Task: estimate the r2SCAN result for interstitial Pt in zinc-blende GaP.
Answer: nearest-neighbor Pt-P distance (charge state +2) 2.33 Å, nearest-neighbor Pt-P distance (charge state +1) 2.32 Å and nearest-neighbor Pt-P distance (charge state 0) 2.35 Å

Task: estimate the DD-RSH-CAM result for a Pt-on-Al substitution in tetragonal InAlP2 (No. 115).
Answer: nearest-neighbor Pt-P distance (charge state +1) 2.31 Å, displacement of Pt from the lattice site in charge state +1 0.25 Å, nearest-neighbor Pt-P distance (charge state 0) 2.33 Å, displacement of Pt from the lattice site in charge state 0 0.21 Å, nearest-neighbor Pt-P distance (charge state -1) 2.36 Å and displacement of Pt from the lattice site in charge state -1 0.01 Å